{"formula": "non-crystalline HfO2 with 6.7 surface OH groups per square nanometer", "case": "HfCl4 adsorbed on a full inhibitor layer of octylphosphonic acid (bound by OctPO3H2 + OH* → PC8H17O3* + H* + H2O; 5.0 per nm²), less one molecule per cell,, 1.19 nm² supercell", "xc": "r2SCAN+rVV10", "remark": "one patch of a glass that a learned potential made; the reference layer relaxed to a lower form", "shortest Cl–H distance between the molecule and the surface (Cl in the molecule, H in the surface) [Å]": 2.42, "minimum interatomic distance between Hf of the adsorbed molecule and O of the inhibitor layer [Å]": 2.11, "height of the precursor's Hf relative to the undisturbed layer's topmost non-H atom [Å]": -8.8, "adsorbate net charge from Bader analysis [e]": -0.08}